{"formula": "[CoBr2(H2O)4] (solvent: water)", "case": "six-coordinate octahedral, total spin 3/2", "xc": "ωB97M-V/SMD//B3LYP-D4 with no outer waters", "lowest Wiberg bond order from Co to Br": 0.24, "highest Wiberg bond order from Co to Br": 0.25, "Wiberg bond order from Co to water": 0.15}